Simulation summary

crystal  symmetry  case  functional  computed widest gap near the Fermi level [eV]  computed gap between filled and empty levels [eV]
In₂GaAlO₆  #187  -  B3LYP  3.578  3.578
AlCl₃  #12  (001) biaxial strain, ε_∥ = +2.4%  HSE06+D4  6.514  6.514